Simulation summary

With r²SCAN, we obtain for Cd3SnTe4 in #123 a computed electronic band gap of 0.00 eV.
Calculations on Sc2BiAlO6 in R3 (+2% uniaxial strain along [0001], other dimensions held) with r²SCAN yield a computed lowest direct band-gap energy E_dir of 3.026 eV.